First-principles data

## amorphous InGaZnO4 of low density (4.75 g/cm³), O atom (neighbours Ga at 1.89 Å (which has 5 O), Zn at 1.97 Å (4 O), In at 2.04 Å (5 O)), defect-free, quenched sample 7, 1 eV broadening, energy scale calibrated to ZnO's measured peak
r²SCAN with half a core hole results
remark: not checked against measurements; a learned potential made the glass
O K-edge absorption cross section at the 1st of 3 peaks: 0.98 Mb
absolute height of the 2nd of 3 peaks in the oxygen K-edge absorption spectrum: 1.00 Mb
photoabsorption cross-section σ at the 3rd of 3 O K-edge peaks: 0.60 Mb

## a-InGaZnO (In:Ga:Zn = 3:2:1), O atom (neighbours Ga at 1.90 Å (which has 4 O), Ga at 1.95 Å (5 O), In at 2.07 Å (6 O)), defect-free, quenched sample 3, 1 eV broadening, energy scale calibrated to ZnO's measured peak
r²SCAN with a full core hole results
remark: not checked against measurements; a learned potential made the glass
O K-edge absorption cross section at the 1st of 3 peaks: 0.88 Mb
absolute height of the 2nd of 3 peaks in the oxygen K-edge absorption spectrum: 0.96 Mb
photoabsorption cross-section σ at the 3rd of 3 O K-edge peaks: 0.54 Mb